Compound; Symmetry; Case; Functional; Remark; Result
monoclinic Cd2SeTe; Pm, #6; neutral Te vacancy (V_Te) (site 1 of 3), 24-atom cell, μi = μi(pure element); hybrid DFT (HSE06); doubtful: it includes the strain energy of another functional's geometry; defect formation energy 2.8 eV
InSiTe3; P-31m; -; r²SCAN+rVV10; -; "calculated largest gap near EF 0.640 eV; calculated energy gap between occupied and unoccupied states 0.640 eV"
celestine (SrSO4); Pnma, #62; substitutional Se on the S site (Se_S), 12.5% Se-doped; hybrid DFT (HSE06); -; "unit-cell edge length a 8.395 Å; b-axis lattice constant 5.448 Å; c lattice constant 6.941 Å; average distance from the impurity site to the 4 nearest atoms 1.632 Å; volume change per atom 1.391 %"
orthorhombic Ni8Sn2Sb; Immm, #71; -; PET-OMat-S (machine-learned potential); without LO-TO splitting; highest-frequency Γ mode without LO–TO splitting 253 cm⁻¹